Calculated properties

When the Ta$_{\mathrm{i}}$ defect in monoclinic hafnia (space group P2$_1$/c, monoclinic) (net spin 1 μB at charge +4 and 0 μB at charge +3) is calculated with HSE06 (remark: the spin is unsure; an unsure charge correction; the host also self-traps holes; such values missed their lab check), the emission width at 0 K (hole capture at charge +3) is 0.48 eV.